rhombohedral GaMg2N (R-3m) by LDA → mean atomic volume 15.2 Å3/atom
monoclinic Si2C3 (C2/m), +1% axial strain in the [100] direction by B1WC → theoretical direct gap E_g,dir 2.700 eV
C2H12Ga2N2 (P21/c), +2.25% shear strain between [001] and [010] by r2SCAN+rVV10 → harmonic average of the effective mass of holes over crystal directions 3.701 mₑ
SnGe4Te5 (Cm), +1% uniaxial strain along [100] by PBEsol → maximum first-shell bond length around tellurium 3.240 angstrom, average transverse strain -0.207 %
Ru7Si2O12 (C2/c) by r²SCAN (remark: doubtful: a missing or small moment may come from starting with too little spin, or none) → formation energy per atom -1.06 eV per atom
hexagonal ZnS (P6_3mc) by r²SCAN → CBM effective mass 0.20 mₑ; vs measured: ZnS (phase not stated): electron mass = 0.28 m_e (300 K)
monoclinic C26H20N2O4Te4 (C2/c) by r2SCAN+D3(BJ) → formation energy per atom -0.08 eV per atom
hexagonal PdSe (P6_3/mmc) by vdW-DF2 → density of states within about 0.2 eV of the Fermi energy 0.605 states/eV per atom, energy relative to the R-3m phase -51.81 meV atom⁻¹
ScFeO3 (R-3c) by PBEsol → mean atomic volume 9.4 Å3/atom
orthorhombic AuS2Cl (C222_1), -1% axial strain in the [100] direction by HSE06+D3 → photon energy at which the absorption coefficient reaches 10 μm⁻¹ 1.989 eV, R at 589 nm 36.46 %, refractive index at a wavelength of 589 nm 3.857, absorption index k at 589 nm 0.831, refractive index at a wavelength of 193 nm 2.072, absorption index k at 193 nm 0.867
tetragonal Cu2Pt3Mo (P4/mmm), (001) plane strained biaxially by +1%, remaining dimensions unchanged by PBEsol → density of states within about 0.2 eV of the Fermi energy 0.616 states/eV per atom, E_strain 3.784 meV atom⁻¹, mean biaxial stress (tension positive) 5.190 GPa
orthorhombic NiPtRhOs (Pmmm) by PBEsol → theoretical density 17.05 g cm⁻³, ⟨d_NN⟩ 2.652 angstrom, length of lattice vector a 3.735 angstrom, lattice parameter b 3.764 angstrom, lattice constant c 3.788 angstrom, mean distance between the osmium site and the 12 closest atoms 2.661 angstrom
monoclinic Zn2HgMgTeSe3 (Cm), ε_biax = +1.5% in the (001) plane by HSE06 → theoretical direct gap E_g,dir 1.739 eV, harmonic average of the effective mass of holes over crystal directions 0.305 mₑ, E_strain 1.963 meV atom⁻¹, mean biaxial stress (tension positive) 0.833 GPa
monoclinic Ba2SOCl2 (C2), fixed Ca2SOCl2 cell by HSE12s → CBM effective mass 0.86 mₑ
Cu2CdCl4 (I-42m), on the lattice of Cu2ZnCl4 by HSE06 → ⟨d_NN⟩ 2.358 angstrom, mean distance between the cadmium site and the 4 closest atoms 2.481 angstrom
monoclinic In4CuAg (C2/m) by mBEEF → density of states within about 0.2 eV of the Fermi energy 0.357 states/eV per atom
rhombohedral InFe6Si (R-3m), ferromagnetically ordered by HSE06 (remark: doubtful: it includes the strain energy of another functional's geometry) → formation energy per atom 0.07 eV per atom
ScSnN (P-6m2), at 10 GPa by SCAN+rVV10 → mean atomic volume 15.7 Å3/atom
cubic KB6 (Pm-3m) by HSE06 → theoretical VBM–CBM gap 0.00 eV
Ga4BP4Sb (R3m) by MACE-MPA-0 (machine-learned potential) → mean atomic volume 20.4 Å3/atom
triclinic C5H4N2O3Se2 (P-1) by r2SCAN+rVV10 → theoretical VBM–CBM gap 2.20 eV
tetragonal NbTlBa2O6 (I4/m) by HSE06 → theoretical VBM–CBM gap 3.64 eV
orthorhombic NiCoFe5Mn (Immm) by r2SCAN-L (remark: doubtful: it includes the strain energy of another functional's geometry) → formation energy per atom 0.03 eV per atom
orthorhombic HfSrSe3 (Amm2) by r²SCAN → CBM effective mass 0.45 mₑ